DFT results

## SiF<sub>2</sub> adsorbed on the Ir (100) facet
rev-vdW-DF2 results
closest Si(ads)–Ir(surf) contact: 2.37 angstrom
F–Si bond distance in the adsorbate: 1.60 angstrom